First-principles data

Within PET-MAD-S 1.6 (machine-learned potential), InScO$_{3}$ [R3c] (remark: without LO-TO splitting) is found to have a top zone-centre optical mode of 640 1/cm. face-centered cubic Zn was studied in HISS (remark: doubtful), where its avg. Fermi velocity v$_{F}$ equals 15.32 10⁵ m/s and its energy with respect to the hexagonal close-packed structure equals 50.06 meV atom⁻¹. When unstrained HfO2 (monoclinic, P21/c) is measured, the band gap is 5.8 eV. Within r²SCAN, monoclinic HfO$_{2}$ [P2$_{1}$/c] (under uniaxial strain of -1.2% in the [100] direction) is found to have a calculated band-gap energy of 4.62 eV. CdPbSSe [P$\bar{6}$m2] was studied in mBEEF, where its calculated E$_{g}$^dir equals 1.005 eV. Ti5TaIr2 [P-4m2] was studied in r²SCAN, where its ΔE$_{f}$ equals -0.61 eV/atom. AuAg$_{2}$In [I4/mmm] was studied in HISS (remark: without LO-TO splitting), where its top zone-centre optical mode equals 146 1/cm. Within LDA, Nb$_{2}$BSb [P6$_{3}$/mmc] (lattice fixed to that of Nb$_{2}$BAs) is found to have a near-Fermi-level density of states (DOS, window half-width ≈ 0.2 eV) of 0.305 states/eV per atom. LiNa$_{2}$CuO$_{2}$ [I4/mmm] was studied in r²SCAN, where its ΔE$_{f}$ equals -1.31 eV/atom.